BaIrGe$_3$ (space group I4mm) | r²SCAN | zz component of the Ir electric-field-gradient tensor in its principal axis system: -1.21 ×10²¹ V/m² | η of the EFG at Ir: 0.00
Y$_5$Ta$_2$C$_7$ (space group Cmmm) | r²SCAN | net spin moment: 0.00 Bohr magnetons per atom
TiPt$_5$Sb (space group P4/mmm) | r²SCAN | unscreened intraband plasma energy: 3.29 eV | ħω of the lowest plasmon: 21.86 eV | hyperbolic spectral bandwidth Δ(ħω): 0.00 eV
WSe$_2$/PbI$_2$ bilayer | HSE06 with a spin-orbit shift | calculated band gap E$_g$ of the bottom layer: 2.450 eV | calculated band gap E$_g$ of the top layer: 1.720 eV